Ta4InBi3O16 [P2] was studied in DFT-r2SCAN, where its computed energy band gap equals 3.25 eV.